Computed values

Crystal & Space group & Case & Theory & Strain along the (0001) plane normal [%] \\
\hline
CrSe2 & P-3m1 & +1.5% biaxial strain in the (0001) plane & rev-vdW-DF2 & -1.232 \\
CdHgS$_{2}$ & P3m1, trigonal & +1.5% (0001) biaxial strain & DFT-PBEsol & -1.405 \\